Q: What does r²SCAN give for IrF$_4$ in Fdd2, no. 43?
A: The magnetic moment per atom is 0.2 μ_B/atom.

Task: estimate the r²SCAN result for ErLi2Au3 in P4/mmm (on the lattice of LaLi2Au3).
Answer: magnetic moment per atom 0.4 μ_B/atom

Task: estimate the HSE06 result for Ba$_2$RuCoO$_6$ in C2/m, no. 12 (constrained to the Sr$_2$RuCoO$_6$ lattice).
Answer: magnetic moment per atom 0.3 μ_B/atom

Task: estimate the M06-SX result for LiP$_2$VS$_6$ in P2/c, no. 13 (remark: not the ground state).
Answer: magnetic moment per atom 0.2 μ_B/atom